Within r2SCAN+rVV10, cubic potassium bromide (110) on top of hexagonal BaAgSb(10-12), coincidence cell 2 is found to have a W_sep of 0.625 J/m^2, a smallest cross-interface atomic separation of 3.22 Å and an interfacial dipole energy of -0.807 eV.

R-3c Ni3C(01-12) on R-3c InF3(0001) was studied in r2SCAN+rVV10, where its smallest cross-interface atomic separation equals 1.92 Å and its interfacial dipole energy equals -1.27 eV.

tetragonal silver indium selenide (101) on top of trigonal germanium dioxide (10-10) was studied in r2SCAN+rVV10, where its smallest cross-interface atomic separation equals 2.01 Å and its interfacial dipole energy equals -0.758 eV.

the cubic lithium telluride (110)/cubic gallium nitride (110) interface was studied in r2SCAN+rVV10 with HSE06 band edges, where its valence-band edge of the film above that of the substrate equals 1.11 eV and its conduction-band edge of the film above that of the substrate equals 1.03 eV.

the cubic indium phosphide (110)/monoclinic Ba3As14(010) interface, coincidence cell 2 was studied in r2SCAN+rVV10 with HSE06 band edges, where its valence-band edge of the film above that of the substrate equals 0.488 eV and its conduction-band edge of the film above that of the substrate equals 0.111 eV.

Within r2SCAN+rVV10 with HSE06 band edges, the rhombohedral bismuth ferrite (11-20)/palmierite-type barium orthovanadate (01-12) interface is found to have a valence-band edge of the film above that of the substrate of 0.924 eV and a conduction-band edge of the film above that of the substrate of -1.04 eV.

Within r2SCAN+rVV10 with HSE06 band edges, the cubic indium arsenide (110)/hexagonal SrAs(10-10) interface is found to have a valence-band edge of the film above that of the substrate of 0.0772 eV and a conduction-band edge of the film above that of the substrate of -0.203 eV.

Within r²SCAN, Y2Zr2Cu2O in I4/mmm is found to have a mean atomic volume of 19.3 Å^3/atom.

Nb2CP MAX phase was studied in r²SCAN, where its rigidity modulus equals 147 GPa and its E equals 365 GPa.

the rhombohedral MgAl2Se4(0001)/rhombohedral yttrium oxyfluoride (0001) interface was studied in r2SCAN+rVV10 with HSE06 band edges, where its valence-band edge of the film above that of the substrate equals 1.98 eV and its conduction-band edge of the film above that of the substrate equals -2.72 eV.

Within r2SCAN+rVV10, fcc platinum(100) on top of monoclinic Pd7Se2(10-1), coincidence cell 3 is found to have a W_sep of 3.24 J/m^2, a smallest cross-interface atomic separation of 2.43 Å and a contact potential of 0.864 eV.

Within r2SCAN+rVV10 with HSE06 band edges, the bismuth selenide/SiH vdW heterojunction (remark: this method failed a lab check: barrier for holes) is found to have a valence-band edge of the bottom layer above that of the top layer of 0.768 eV.

rock-salt magnesium oxide (100) on top of cubic cobalt aluminate (100) was studied in r2SCAN+rVV10, where its smallest cross-interface atomic separation equals 1.84 Å and its interfacial dipole energy equals -1.86 eV.

Within HSE06 + spin-orbit coupling, InAs/In0.625Al0.375As on In0.625Al0.375As(001) is found to have a conduction-band edge of the second layer above that of the first layer of 0.511 eV, a valence-band edge of the first layer above that of the second layer of 0.269 eV, a computed band gap of the first layer of 0.319 eV and a computed band gap of the second layer of 1.10 eV.

cubic sodium fluoride (100) on top of α-Al4SiC4(10-10) was studied in r2SCAN+rVV10, where its W_sep equals 0.912 J/m^2, its smallest cross-interface atomic separation equals 1.76 Å and its interfacial dipole energy equals -3.26 eV.

the cubic magnesium sulfide (100)/cubic cadmium sulfide (100) interface was studied in r2SCAN+rVV10 with HSE06 band edges, where its valence-band edge of the film above that of the substrate equals -0.403 eV and its conduction-band edge of the film above that of the substrate equals 1.32 eV.

LuScO3 in P6_3cm was studied in r²SCAN, where its computed VBM–CBM gap equals 3.37 eV.

Within r2SCAN+rVV10, cubic cobalt disilicide (111) on top of fcc copper(111) is found to have a W_sep of 3.15 J/m^2, a smallest cross-interface atomic separation of 2.20 Å and a contact potential of 0.296 eV.

Within r²SCAN, Ru2ZnAl in Fm-3m is found to have a ρ of 9.14 g/cm3, a formation energy with respect to competing phases of 137 meV atom⁻¹, a cohesive energy of 4.69 eV atom⁻¹ and a D(E_F) of 0.83 per eV per atom.

Within r2SCAN+rVV10, tungsten(110) in contact with scandium phosphate (100) is found to have an interfacial separation of 2.09 Å.

the cubic scandium oxide (110)/zinc-blende beryllium telluride (110) interface was studied in r2SCAN+rVV10 with HSE06 band edges, where its valence-band edge of the film above that of the substrate equals -2.44 eV and its conduction-band edge of the film above that of the substrate equals 0.860 eV.

P63/mmc Co(10-11) on P42/mnm ZnF2(100) was studied in r2SCAN+rVV10, where its smallest cross-interface atomic separation equals 1.96 Å and its interfacial dipole energy equals -1.43 eV.

zinc sulfide (110) covered by beryllium was studied in r²SCAN, where its interface energy per unit area equals 1.43 J/m^2.

the platinum diselenide/molybdenum disulfide vdW heterojunction was studied in r2SCAN+rVV10 with HSE06 band edges (remark: this method failed a lab check: barrier for holes), where its valence-band edge of the bottom layer above that of the top layer equals -0.359 eV.

Within r2SCAN+rVV10, hexagonal tungsten carbide (10-11) on top of tetragonal NbPd3(101), coincidence cell 4 is found to have a W_sep of 5.05 J/m^2 and a smallest cross-interface atomic separation of 2.20 Å.

Hf2ZrAlC2 in P63/mmc was studied in r²SCAN, where its magnetic moment per atom equals 0.00 μB per atom.

silicon carbide (110) (F-43m) on top of ferroelectric orthorhombic zirconia(110) was studied in r2SCAN+rVV10, where its W_sep equals 2.59 J/m^2, its smallest cross-interface atomic separation equals 1.67 Å and its interfacial dipole energy equals 1.95 eV.

zinc-blende zinc telluride (100) on top of monoclinic neodymium diselenide (100) was studied in r2SCAN+rVV10, where its W_sep equals 0.802 J/m^2, its smallest cross-interface atomic separation equals 2.70 Å and its interfacial dipole energy equals 0.0824 eV.

Ho2RuPt in Fm-3m was studied in r²SCAN, where its mean atomic volume equals 19.7 Å^3/atom.

Within r2SCAN+rVV10 with HSE06 band edges, the cubic potassium zinc fluoride (100)/orthorhombic strontium hafnate (010) interface is found to have a valence-band edge of the film above that of the substrate of -1.81 eV and a conduction-band edge of the film above that of the substrate of -1.18 eV.

trigonal Co2AlSi2(11-20) on top of monoclinic yttrium sulfide (10-1) was studied in r2SCAN+rVV10, where its smallest cross-interface atomic separation equals 2.31 Å and its interfacial dipole energy equals 0.795 eV.

cubic LaPd3(111) on top of cubic boron arsenide (111)A, coincidence cell 3 was studied in r2SCAN+rVV10, where its smallest cross-interface atomic separation equals 2.12 Å and its interfacial dipole energy equals -1.39 eV.